First-principles data

When three-coordinate oxygen vacancy neighboring lanthanum in HfO₂ at a relative chemical potential Δμ(O) of −4.4 eV is calculated with VASP (HSE06 single points, Freysoldt), the thermal depth of the first trapped electron is 1.97 eV, the lattice relaxation energy for the first electron is 1.05 eV and the E_bind is 1.15 eV.